r2SCAN with spin-orbit coupling predicts that Cs2TlBiBr6 (space group Fm-3m) has an E_inv (r2SCAN, negative for inverted bands) of 0.45 eV.

r2SCAN with spin-orbit coupling predicts that AuBiK₂ (space group #63) has an E_inv (r2SCAN, negative for inverted bands) of 1.27 eV.

r2SCAN with spin-orbit coupling gives rucklidgeite (Bi₂PbTe₄) an E_inv (r2SCAN, negative for inverted bands) of -0.22 eV.

r2SCAN with spin-orbit coupling predicts that tetragonal double perovskite AgAuCl₆Cs₂ has an E_inv (r2SCAN, negative for inverted bands) of 0.90 eV.